{"compound": "bare TiN(100)", "system": "reaction [C8H18O3P]* + Ru(tmm)(CO)3 → [C8H18O3P]Ru(tmm)(CO)2* + CO (Ru(tmm)(CO)3 = tricarbonyl(trimethylenemethane)ruthenium) at a full inhibitor layer of octylphosphonic acid (bound by OctPO3H2 → PC8H18O3* + ½ H2; 5.0 per nm²), 1.78 nm² cell, gas at 10 Pa", "method": "transition-state theory on r2SCAN+rVV10", "remark": "not checked against measurements; from a constrained structure, not a true saddle; the final products' energy is unknown; with estimated vibrations", "log10(r_net / s⁻¹) per site at 150 °C, competing reactions neglected": -47.3, "log10(r_net / s⁻¹) per site at 250 °C, competing reactions neglected": -38.7, "log10(r_net / s⁻¹) per site at 350 °C, competing reactions neglected": -32.9}
{"compound": "SiOCH, modeled as methylated amorphous SiO2 with 2.8 Si-CH3 and 1.4 OH per nm²", "system": "reaction Mo(PhEt)2 → Mo(PhEt)* + PhEt (Mo(PhEt)2 = bis(ethylbenzene)molybdenum), 1.45 nm² cell, gas at 10 Pa", "method": "transition-state theory on HSE06-D3(BJ)//r2SCAN+rVV10", "remark": "r2SCAN+rVV10 missed its lab check on sticking probabilities; a higher saddle may lie on the way; a lower path may exist; an approximate top, which may be no true saddle; one patch of a glass that a learned potential made; the saddle covers only part of the step; the saddle may be that of another motion; the slab may have a lower form", "log10(r_net / s⁻¹) per site at 150 °C, competing reactions neglected": -20.6, "log10(r_net / s⁻¹) per site at 250 °C, competing reactions neglected": -15.9, "log10(r_net / s⁻¹) per site at 350 °C, competing reactions neglected": -12.9, "log10(r_net / s⁻¹) per site at 450 °C, competing reactions neglected": -11.0}
{"compound": "amorphous HfO2 with 6.7 OH per nm²", "system": "reaction O-H* + HfCl4 → O-HfCl3* + HCl at a full inhibitor layer of butanoic acid (bound by nPrCOOH + OH* → C4H7O2* + H2O; 5.0 per nm²), 1.19 nm² cell, gas at 10 Pa", "method": "transition-state theory on ωB97M-V//r2SCAN+rVV10", "remark": "not checked against measurements; a lower path may exist; from a constrained structure, not a true saddle; one patch of a glass that a learned potential made; the final products' energy is unknown; with estimated vibrations", "log10(r_net / s⁻¹) per site at 150 °C, competing reactions neglected": -31.0, "log10(r_net / s⁻¹) per site at 250 °C, competing reactions neglected": -25.3, "log10(r_net / s⁻¹) per site at 350 °C, competing reactions neglected": -21.4}
{"compound": "bare Cu(111) surface", "system": "reaction HfCp2Me2 → HfC11H13* + CH3* (HfCp2Me2 = bis(cyclopentadienyl)dimethylhafnium) at a full inhibitor layer of pyridine (bound by pyridine → C5H4N* + ½ H2; 4.7 per nm²), 1.48 nm² cell, gas at 10 Pa", "method": "transition-state theory on r2SCAN+rVV10", "remark": "not checked against measurements; a structure isn't fully relaxed; a surface atom is drawn up, over an unknown barrier; from a constrained structure, not a true saddle; the final products' energy is unknown; the inhibitors move aside, over an unknown barrier; with estimated vibrations", "log10(r_net / s⁻¹) per site at 150 °C, competing reactions neglected": -56.9, "log10(r_net / s⁻¹) per site at 250 °C, competing reactions neglected": -46.4, "log10(r_net / s⁻¹) per site at 350 °C, competing reactions neglected": -39.2}
{"compound": "bare W(110)", "system": "reaction Hf(MeCp)2Me2 → Hf(MeCp)Me2* + MeCp* (Hf(MeCp)2Me2 = dimethylbis(methylcyclopentadienyl)hafnium) at a full inhibitor layer of acetic acid (bound by AcOH → C2H3O2* + ½ H2; 7.4 per nm²), less one molecule per cell,, 1.48 nm² cell, gas at 10 Pa", "method": "transition-state theory on optB88-vdW//r2SCAN+rVV10", "remark": "not checked against measurements; a surface atom is drawn up, over an unknown barrier; from a constrained structure, not a true saddle; its electronic state is in doubt; the final products' energy is unknown; the inhibitors move aside, over an unknown barrier; with estimated vibrations", "log10(r_net / s⁻¹) per site at 150 °C, competing reactions neglected": -70.2, "log10(r_net / s⁻¹) per site at 250 °C, competing reactions neglected": -57.4, "log10(r_net / s⁻¹) per site at 350 °C, competing reactions neglected": -48.7}
{"compound": "(0001)-oriented β-Si3N4 surface exposing 6.0 Si-H sites/nm² and 6.0 NH sites/nm²", "system": "reaction N-H* + HfCp(NMe2)3 → N-Hf(C5H5)(NMe2)2* + HNMe2 (HfCp(NMe2)3 = (cyclopentadienyl)tris(dimethylamido)hafnium), 1.50 nm² cell, gas at 10 Pa", "method": "transition-state theory on ωB97M-V//r2SCAN+rVV10", "remark": "r2SCAN+rVV10 missed its lab check on sticking probabilities", "log10(r_net / s⁻¹) per site at 150 °C, competing reactions neglected": -14.6, "log10(r_net / s⁻¹) per site at 250 °C, competing reactions neglected": -12.9, "log10(r_net / s⁻¹) per site at 350 °C, competing reactions neglected": -11.7, "log10(r_net / s⁻¹) per site at 450 °C, competing reactions neglected": -10.8}
{"compound": "bare Mo(110) surface", "system": "reaction C5H13O2Si* → C3H7* + C2H6O2Si* at a full inhibitor layer of trimethoxy(propyl)silane (bound by Si(nPr)(OMe)3 → SiC5H13O2* + CH2O* + ½ H2; 2.0 per nm²), 1.54 nm² cell", "method": "transition-state theory on r2SCAN+rVV10", "remark": "this method missed its lab check on layers' densities and losses; a higher saddle may lie on the way; other bonds change too; the product can fall back, so it assumes a further step that takes 1 s; the products may lie far above their lowest places; with estimated vibrations", "log10(r_net / s⁻¹) per site at 150 °C, competing reactions neglected": -2.6, "log10(r_net / s⁻¹) per site at 250 °C, competing reactions neglected": -2.1}
{"compound": "amorphous MoO3 with 4.1 OH per nm² (a model of molybdenum's native oxide), carrying the product of O-H* + Mo(NtBu)2(NMe2)2 → O-Mo(NtBu)2(NMe2)* + HNMe2", "system": "reaction Mo(NtBu)2(NMe2)* + H2 → MoH(NtBu)(NHtBu)(NMe2)*, 1.46 nm² cell, gas at 10 Pa", "method": "transition-state theory on r2SCAN+rVV10", "remark": "not checked against measurements; from a constrained structure, not a true saddle; one patch of a glass that a learned potential made; the product can fall back, so it assumes a further step that takes 1 s; with estimated vibrations", "log10(r_net / s⁻¹) per site at 150 °C, competing reactions neglected": -9.9, "log10(r_net / s⁻¹) per site at 250 °C, competing reactions neglected": -7.3, "log10(r_net / s⁻¹) per site at 350 °C, competing reactions neglected": -7.2, "log10(r_net / s⁻¹) per site at 450 °C, competing reactions neglected": -7.6}
{"compound": "amorphous Al2O3 with 7.2 OH per nm², carrying the product of O-H* + Ru(EtCp)(NC4H4) → O-Ru(EtCp)* + pyrrole", "system": "reaction Ru(EtCp)* + H2 → RuH* + EtCpH, 1.11 nm² cell, gas at 10 Pa", "method": "transition-state theory on r2SCAN+rVV10", "remark": "not checked against measurements; from a constrained structure, not a true saddle; one patch of a glass that a learned potential made; the precursor's own reaction is doubtful; the reference surface relaxed to a lower form; the slab has a lower form; with estimated vibrations", "log10(r_net / s⁻¹) per site at 150 °C, competing reactions neglected": -37.0, "log10(r_net / s⁻¹) per site at 250 °C, competing reactions neglected": -28.4, "log10(r_net / s⁻¹) per site at 350 °C, competing reactions neglected": -22.7, "log10(r_net / s⁻¹) per site at 450 °C, competing reactions neglected": -18.5}
{"compound": "amorphous WO3 with 4.1 OH per nm² (a model of tungsten's native oxide), carrying the product of O-H* + Ru(dmbd)(CO)3 → O-Ru(CO)3(dmbd·H)*", "system": "reaction Ru(CO)3(dmbd·H)* + H2 → RuH(CO)3(dmbd·H)* + H* (with that H on an atom that held the fragment), 1.46 nm² cell, gas at 10 Pa", "method": "transition-state theory on ωB97M-V//r2SCAN+rVV10", "remark": "not checked against measurements; a by-product's leaving isn't counted; a product has no bond to the surface, and might desorb; an unconfirmed saddle; one patch of a glass that a learned potential made; other bonds change too; the product can fall back, so it assumes a further step that takes 1 s; with estimated vibrations", "log10(r_net / s⁻¹) per site at 150 °C, competing reactions neglected": -10.9, "log10(r_net / s⁻¹) per site at 250 °C, competing reactions neglected": -10.6, "log10(r_net / s⁻¹) per site at 350 °C, competing reactions neglected": -10.6, "log10(r_net / s⁻¹) per site at 450 °C, competing reactions neglected": -10.5}
{"compound": "bare Ru(0001)", "system": "reaction [C3H3N2]* + HfCl4 → Cl* + [C3H3N2]HfCl3* at a full inhibitor layer of imidazole (bound by imidazole → C3H3N2* + ½ H2; 4.4 per nm²), 1.57 nm² cell, gas at 10 Pa", "method": "transition-state theory on optB88-vdW//r2SCAN+rVV10", "remark": "not checked against measurements; from a constrained structure, not a true saddle; the product can fall back, so it assumes a further step that takes 1 s; the top may be a constrained point on the way into the layer; with estimated vibrations", "log10(r_net / s⁻¹) per site at 150 °C, competing reactions neglected": 1.0, "log10(r_net / s⁻¹) per site at 250 °C, competing reactions neglected": 2.1, "log10(r_net / s⁻¹) per site at 350 °C, competing reactions neglected": 1.1}
{"compound": "bare Ir(111) surface", "system": "reaction MoCl5 → MoCl4* + Cl* at a full inhibitor layer of aniline (bound by aniline → aniline*; 1.3 per nm²), 1.59 nm² cell, gas at 10 Pa", "method": "transition-state theory on optB88-vdW//r2SCAN+rVV10", "remark": "not checked against measurements; with estimated vibrations", "log10(r_net / s⁻¹) per site at 250 °C, competing reactions neglected": 4.1, "log10(r_net / s⁻¹) per site at 400 °C, competing reactions neglected": 4.1, "log10(r_net / s⁻¹) per site at 550 °C, competing reactions neglected": 4.0}